compound & space group & method & bulk modulus B [GPa] \\
\hline
VTiO$_{4}$ & C2/m & PET-OMat-S (machine-learned potential) & 161 \\